Simulation summary

compound	space group	system	method	remark	result
reaction of Ta(CH<sub>3</sub>)<sub>2</sub>Cl<sub>2</sub>I with HI to form Ta(CH<sub>3</sub>)Cl<sub>2</sub>I<sub>2</sub> and CH<sub>4</sub> in the gas phase	-	-	ωB97X-D3(BJ)	-	length of the first reactant's tantalum–carbon bond undergoing reaction 2.14 Å; first-reactant Mayer bond order for the Ta–C bond that undergoes reaction 1.12; Hirshfeld partial charge on the Ta atom of the first reactant 0.59 e; second reactant's reacting H–I bond length 1.61 Å; Mayer bond index for the H-I bond that reacts in the second reactant 0.99
bare Al(111)	-	band of the antisymmetric Si-C stretch of CH3 bonded to Si (mixed with the rock of CH3 bonded to Si; 2 modes per cell) at the reacting site after the step SiMe3(NMe2) → SiMe3* + NMe2*, 1.1 nm² cell	rev-vdW-DF2	such values missed their lab check in r2SCAN+rVV10; the product may have lower forms	mean harmonic wavenumber weighted by IR intensity 661 1/cm
a free-standing (100) film of 6 cation layers cut from polar orthorhombic (Pca21) Hf0.5Zr0.5O2	-	polar axis c, Hf and Zr in alternate planes, 1×2 cell, bare, doped with 2 Ga for Hf and 1 O vacancy per 51 Å² cell, dopants in the second cation layer at the face with the lower vacuum level before doping	one-shot HSE06 on r2SCAN+rVV10 orbitals and geometries	not checked against measurements; the doped film is only metastable	dopant solution energy per Ga atom, β-Ga<sub>2</sub>O<sub>3</sub> consumed and monoclinic HfO<sub>2</sub> released 0.461 eV per Ga
CoSi<sub>2</sub>	Fm-3m	cleavage fracture on a (111) plane decorated with N_Si substitutional defects, fluorite (C1) structure, 2.05 N atoms/nm², i.e. 1 per 4 primitive cells of the cleavage plane, no net charge in the cell, fracture between atomic planes separated by 1.53 Å, both surfaces terminated by Si	r²SCAN	not checked against measurements; r2SCAN probably overstates the clean faces' magnetism	change in rigid work of separation per N atom relative to the pure crystal -0.05 eV; critical cleavage stress σ<sub>c</sub> for rigid separation 31.4 GPa; peak traction change Δσ<sub>max</sub>/σ<sub>max</sub>,0 relative to the pure crystal 2.1 %